Computed values

According to optB86b-vdW, Pd on the Al site (Pd_Al) in AgAlO2 (No. 194) (1-in-8 replacement) (remark: doubtful) has a total magnetization of the cell of 0.067 μB and a maximum site-projected spin moment of 0.038 μB.
According to HSE12, N on the O site (N_O) in Cd2OS (No. 156) (with 11.1% nitrogen) (remark: doubtful) has a total magnetization of the cell of 1 μB.
At the LDA level, Ge on the As site (Ge_As) (site 2 of 2) in In7P3As4 (No. 146) (1-in-8 replacement) (remark: doubtful) shows a total magnetization of the cell of 0.036 μB and a maximum site-projected spin moment of 0.008 μB.
At the r2SCAN+rVV10 level, Mn substituting for Al in AlN (Fm-3m) (1 in 16) shows a total magnetization of the cell of 4 μB and a maximum site-projected spin moment of 3.510 μB.
At the PBEsol level, F on the O site (F_O) (site 2 of 4) in CaSbO4 (No. 2) (1-in-16 replacement) shows a total magnetization of the cell of 1 μB and a maximum site-projected spin moment of 0.169 μB.
According to HLE17, Rh on the Pb site (Rh_Pb) in B1 PbTe (1-in-16 replacement) has a total magnetization of the cell of 1 μB and a maximum site-projected spin moment of 0.605 μB.
According to r2SCAN, neutral He in an interstitial position (He_i) in K2FeO6I (No. 225) (40 atoms per supercell) (remark: not the ground state) has a total magnetization of the cell of 20 μB and a maximum site-projected spin moment of 4.030 μB.
According to PBEsol, a neutral P vacancy (site 5 of 5) in Ba2P7I (P21/m) (40-atom cell) has a total magnetization of the cell of 1 μB and a maximum site-projected spin moment of 0.279 μB.
At the r2SCAN level, P on the S site (P_S) (3-fold site) in CoS2Cl2 (No. 12) (1-in-12 replacement) (remark: doubtful) shows a total magnetization of the cell of 1 μB and a maximum site-projected spin moment of 0.274 μB.
According to r2SCAN, As on the O site (As_O) in antifluorite Li2O (1-in-16 replacement) has a total magnetization of the cell of 1 μB and a maximum site-projected spin moment of 0.352 μB.
At the EV93 level, Co substituting for Nb in KNbO3 (P4mm) (25% Co) shows a total magnetization of the cell of 1.998 μB and a maximum site-projected spin moment of 1.113 μB.
At the r2SCAN level, Na substituting for Y in M'-YTaO4 (P2/c) (1 in 4) shows a total magnetization of the cell of 2 μB and a maximum site-projected spin moment of 0.472 μB.
According to HSEsol, neutral O in an interstitial position (O_i) in LaFe2 (No. 227) (24 atoms per supercell) (remark: doubtful) has a total magnetization of the cell of 35.38 μB.
At the r2SCAN level, a neutral H self-interstitial (H_i) in CsKSiH6 (No. 216) (72 atoms per supercell) shows a total magnetization of the cell of 1 μB and a maximum site-projected spin moment of 0.045 μB.
At the mBEEF level, a neutral Mn-site vacancy (V_Mn) in MgMnC2O6 (No. 148) (40 atoms per supercell) shows a total magnetization of the cell of 13 μB and a maximum site-projected spin moment of 4.515 μB.
At the r2SCAN level, a neutral F vacancy (site 1 of 6) in CsSnGaF6 (P1) (27-atom cell) shows a total magnetization of the cell of 1 μB.
At the PBEsol level, As substituting for Se (next to 3 K, 2 Sr and 1 Th) in K2SrThSe4 (P2/m) (1 in 16) shows a total magnetization of the cell of 1 μB and a maximum site-projected spin moment of 0.513 μB.
At the vdW-DF-cx level, Be substituting for B (6-fold site) in α-B (R-3m) (2.08% Be) (remark: doubtful: the moment doesn't fit the electron count, so bands are partly filled on this k-mesh) shows a total magnetization of the cell of 0.847 μB and a maximum site-projected spin moment of 0.217 μB.
According to PBEsol, a neutral Br vacancy in BaClBr (Pnma) (24-atom cell) has a total magnetization of the cell of 1 μB and a maximum site-projected spin moment of 0.045 μB.
At the r2SCAN level, a neutral Bi-site vacancy (V_Bi) (5-fold site) in a sheet of Bi2Te3 (30 atoms per supercell) shows a total magnetization of the cell of 1 μB and a maximum site-projected spin moment of 0.314 μB.
At the rVV10 level, a neutral Br-site vacancy (V_Br) in SnClBr (No. 62) (24 atoms per supercell) shows a total magnetization of the cell of 1 μB and a maximum site-projected spin moment of 0.148 μB.
At the r2SCAN level, a neutral Si-site vacancy (V_Si) in CaGa2SiN4 (No. 121) (32 atoms per supercell) shows a total magnetization of the cell of 4 μB and a maximum site-projected spin moment of 0.711 μB.
At the r2SCAN+D3(BJ)-ATM level, Cu substituting for Zn in a sheet of SnZnS2 (1 in 8) shows a total magnetization of the cell of 1 μB and a maximum site-projected spin moment of 0.259 μB.
According to PBEsol, a neutral Hf interstitial in HfAuAl (F-43m) (48-atom cell) (remark: doubtful: the moment doesn't fit the electron count, so bands are partly filled on this k-mesh) has a total magnetization of the cell of 2.75 μB and a maximum site-projected spin moment of 0.834 μB.